Calculated properties

Crystal & Space group & Functional & Result \\
\hline
FeRuPt14 & Amm2 & r2SCAN & mean Bader basin volume (Fe) 9.6 Å³; mean Bader basin volume (Ru) 13.6 Å³; mean Bader basin volume (Pt) 15.6 Å³ \\
Ga$_{5}$IrU & P4/mmm & r2SCAN & mean Bader basin volume (U) 20.4 Å³; mean Bader basin volume (Ir) 22.4 Å³; mean Bader basin volume (Ga) 16.7 Å³ \\
TlPu(AsO4)2 & C2/m & r2SCAN+U & mean Bader basin volume (Tl) 31.4 Å³; mean Bader basin volume (Pu) 14.9 Å³; mean Bader basin volume (As) 8.4 Å³; mean Bader basin volume (O) 17.3 Å³ \\
As$_{4}$Pd$_{4}$Ti$_{2}$Zr & Pm & r2SCAN & mean Bader basin volume (Zr) 13.6 Å³; mean Bader basin volume (Ti) 10.8 Å³; mean Bader basin volume (Pd) 18.0 Å³; mean Bader basin volume (As) 20.5 Å³ \\
BPd$_{4}$ & C2/c & r2SCAN & mean Bader basin volume (Pd) 15.6 Å³; mean Bader basin volume (B) 5.6 Å³ \\
BeFeGe2O6 & C2/c & r2SCAN+U & mean Bader basin volume (Be) 1.4 Å³; mean Bader basin volume (Fe) 10.4 Å³; mean Bader basin volume (Ge) 7.6 Å³; mean Bader basin volume (O) 14.3 Å³ \\
Au$_{2}$Nb$_{3}$Ta$_{4}$ & C2/m & r2SCAN & mean Bader basin volume (Ta) 17.1 Å³; mean Bader basin volume (Nb) 16.0 Å³; mean Bader basin volume (Au) 22.0 Å³ \\
F$_{12}$SrTl$_{2}$V$_{3}$ & C2/m & r2SCAN+U & mean Bader basin volume (Tl) 32.0 Å³; mean Bader basin volume (Sr) 16.8 Å³; mean Bader basin volume (V) 8.5 Å³; mean Bader basin volume (F) 14.4 Å³ \\
SrNiRhGe2 & P4/nmm & r2SCAN & mean Bader basin volume (Sr) 17.1 Å³; mean Bader basin volume (Rh) 19.5 Å³; mean Bader basin volume (Ni) 15.9 Å³; mean Bader basin volume (Ge) 18.3 Å³ \\
CaGeIr & P4/nmm & r2SCAN & mean Bader basin volume (Ca) 14.7 Å³; mean Bader basin volume (Ir) 21.1 Å³; mean Bader basin volume (Ge) 24.9 Å³ \\
ordered TaGa$_{0.5}$Al$_{0.5}$ & Cmcm & r2SCAN & mean Bader basin volume (Ta) 17.6 Å³; mean Bader basin volume (Ga) 17.8 Å³; mean Bader basin volume (Al) 11.9 Å³ \\
Au$_{4}$Mg$_{2}$Zn$_{3}$ & C2/m & r2SCAN & mean Bader basin volume (Mg) 5.5 Å³; mean Bader basin volume (Au) 23.6 Å³; mean Bader basin volume (Zn) 13.8 Å³ \\
Sc4MgPtCu2 & R-3m & r2SCAN & mean Bader basin volume (Sc) 12.3 Å³; mean Bader basin volume (Mg) 9.0 Å³; mean Bader basin volume (Pt) 31.5 Å³; mean Bader basin volume (Cu) 29.2 Å³ \\
C$_{12}$H$_{17}$NO$_{4}$S & P2$_{1}$ & r2SCAN+rVV10 & mean Bader basin volume (C) 9.0 Å³; mean Bader basin volume (H) 5.4 Å³; mean Bader basin volume (O) 16.7 Å³; mean Bader basin volume (N) 12.5 Å³; mean Bader basin volume (S) 30.0 Å³ \\
Au$_{7}$In$_{3}$ & P$\bar{3}$c1 & r2SCAN & mean Bader basin volume (Au) 20.3 Å³; mean Bader basin volume (In) 16.5 Å³ \\
F$_{6}$Li$_{2}$Pu & P$\bar{3}$1m & r2SCAN+U & mean Bader basin volume (Li) 2.8 Å³; mean Bader basin volume (Pu) 16.1 Å³; mean Bader basin volume (F) 14.2 Å³ \\
Er$_{2}$Ru$_{3}$Si$_{5}$ & Ibam & r2SCAN & mean Bader basin volume (Er) 14.7 Å³; mean Bader basin volume (Ru) 19.3 Å³; mean Bader basin volume (Si) 14.5 Å³ \\
AcCs$_{3}$Se$_{6}$U$_{2}$ & C2/m & r2SCAN+rVV10 & mean Bader basin volume (Cs) 39.0 Å³; mean Bader basin volume (Ac) 26.2 Å³; mean Bader basin volume (U) 23.4 Å³; mean Bader basin volume (Se) 39.4 Å³ \\
Co$_{2}$Mn & P$\bar{3}$m1 & r2SCAN & mean Bader basin volume (Mn) 11.1 Å³; mean Bader basin volume (Co) 12.2 Å³ \\
F$_{4}$NaRh & P2$_{1}$/c & r2SCAN & mean Bader basin volume (Na) 8.4 Å³; mean Bader basin volume (Rh) 11.9 Å³; mean Bader basin volume (F) 13.3 Å³ \\
GeScTi & I4/mmm & r2SCAN & mean Bader basin volume (Sc) 12.3 Å³; mean Bader basin volume (Ti) 14.2 Å³; mean Bader basin volume (Ge) 29.5 Å³ \\
CNaNpO$_{5}$ & Pmn2$_{1}$ & r2SCAN+U & mean Bader basin volume (Na) 9.0 Å³; mean Bader basin volume (Np) 15.7 Å³; mean Bader basin volume (C) 3.4 Å³; mean Bader basin volume (O) 16.6 Å³ \\
Zr3Au2Zn9 & Immm & r2SCAN & mean Bader basin volume (Zr) 15.8 Å³; mean Bader basin volume (Au) 21.8 Å³; mean Bader basin volume (Zn) 15.3 Å³ \\
Ga$_{5}$Y$_{2}$Zn$_{12}$ & R$\bar{3}$m & r2SCAN & mean Bader basin volume (Y) 16.5 Å³; mean Bader basin volume (Zn) 15.8 Å³; mean Bader basin volume (Ga) 17.4 Å³ \\
In$_{5}$Sb & Amm2 & r2SCAN & mean Bader basin volume (In) 26.4 Å³; mean Bader basin volume (Sb) 32.4 Å³ \\
NaCdAcBr6 & P-31c & r2SCAN+rVV10 & mean Bader basin volume (Na) 9.9 Å³; mean Bader basin volume (Cd) 16.9 Å³; mean Bader basin volume (Ac) 25.6 Å³; mean Bader basin volume (Br) 40.6 Å³ \\
Ti3VC3 & Cmcm & r2SCAN & mean Bader basin volume (Ti) 8.9 Å³; mean Bader basin volume (V) 13.2 Å³; mean Bader basin volume (C) 12.7 Å³ \\
Ge$_{4}$IrRh$_{3}$ & Pm & r2SCAN & mean Bader basin volume (Rh) 16.5 Å³; mean Bader basin volume (Ir) 18.7 Å³; mean Bader basin volume (Ge) 13.4 Å³ \\
cubic perovskite H$_{3}$PdSr & - & r2SCAN & mean Bader basin volume (Sr) 17.4 Å³; mean Bader basin volume (Pd) 19.3 Å³; mean Bader basin volume (H) 6.4 Å³ \\
AlBaO$_{6}$Os & P312 & r2SCAN & mean Bader basin volume (Ba) 25.4 Å³; mean Bader basin volume (Al) 3.2 Å³; mean Bader basin volume (Os) 9.6 Å³; mean Bader basin volume (O) 14.9 Å³ \\
Al$_{3}$Te$_{4}$ & R$\bar{3}$m & r2SCAN+rVV10 & mean Bader basin volume (Al) 9.7 Å³; mean Bader basin volume (Te) 39.9 Å³ \\
GaRhSc$_{2}$ & P4/mmm & r2SCAN & mean Bader basin volume (Sc) 11.0 Å³; mean Bader basin volume (Rh) 25.7 Å³; mean Bader basin volume (Ga) 22.7 Å³ \\